First-principles data

Compound	Space group	Method	Elastic stiffness constant C44 [GPa]	Elastic stiffness constant C55 [GPa]	Elastic stiffness constant C66 [GPa]	Elastic stiffness constant C14 [GPa]	Elastic stiffness constant C15 [GPa]	Elastic stiffness constant C16 [GPa]
ZnNi3B4O10	P1	r2SCAN+U	78.4	45.8	48.0	0.7	16.1	-6.2